Sr2GaNbO6 (I4/m)
functional: PBEsol
remark: doubtful: the cell is unstable against strain in DFT
elastic modulus C11: 287.8 GPa
elastic modulus C12: 88.64 GPa
elastic modulus C13: 124.8 GPa
elastic modulus C33: 293.8 GPa
elastic modulus C44: -44.69 GPa

tetragonal Ti₅Ir₃ (#123)
functional: vdW-DF-C09
volume per atom: 14.9 Å³/atom